BaSr₃CaO₅ (space group Cm, no. 8) | DFT-PBEsol | Debye temperature from elastic wave velocities 414.3 K
FrBrCl (space group C2/m, no. 12) | DFT-PBEsol | Debye temperature from elastic wave velocities 99.25 K